Calculated properties

compound, space group, case, method, remark, result
monoclinic HfO2, "P21/c, no. 14", "diffusion of interstitial H, path: the lowest for long-range travel within one plane, charge +1", DFT (PBEsol), a rival form or path lies close; not checked against measurements, migration volume (positive if pressure raises the barrier) 1.2 Å³; slope of the migration barrier with tensile biaxial strain in the (001) plane -6 meV/%; slope of the migration barrier with tensile strain under uniaxial stress along [100] 7 meV/%
formation of CH3C(O)CHC(CH2)O* + OH* from acac* + O* on the Mo(321) facet, -, acac: acetylacetonate, harmonic transition-state theory on rev-vdW-DF2, this method missed its lab check on barriers, "log10 of the forward rate constant in s⁻¹ (200 °C, per site at unit coverages) 0.3; log10 of the forward rate constant in s⁻¹ (300 °C, per site at unit coverages) 2.5; log10 of the forward rate constant in s⁻¹ (400 °C, per site at unit coverages) 4.1; log10 of the backward rate constant in s⁻¹ (300 °C, per site at unit coverages) 3.6"
an isolated pair of neutral Mn and Os atoms, -, "lowest electronic state found, relative to the separate atoms", scalar-relativistic r²SCAN, not checked against measurements, interaction energy (0.3 Å apart) 10438.0 eV; interaction energy (0.35 Å apart) 6928.8 eV; interaction energy (0.4 Å apart) 4695.5 eV; interaction energy (0.45 Å apart) 3275.1 eV; interaction energy (0.5 Å apart) 2349.7 eV; interaction energy (0.6 Å apart) 1272.4 eV
tetragonal HfO2 in P42/nmc with La at 6.25% and Si at 3.12% of the cation sites and O vacancies at 1.56% of the O sites for charge neutrality, -, "σ = 0, single SQS configuration, Hf29La2SiO63", DFT (PBEsol), "not checked against measurements; the tetragonal cell is distorted, and is tetragonal only on average; the cell is held, and may deform if free", mean optical permittivity 5.06